formula; symmetry; system; functional; average DOS within approximately ±0.4 eV of the Fermi level [states/eV per atom]
Hf2Ir; Fd-3m, No. 227; niobium replacing hafnium (NbHf) (6-fold site), 1/16 substitution; PBEsol; 0.909
Rh2PtCuAl8; C222, No. 21; palladium replacing copper (PdCu), 1/4 substitution; PBEsol; 0.413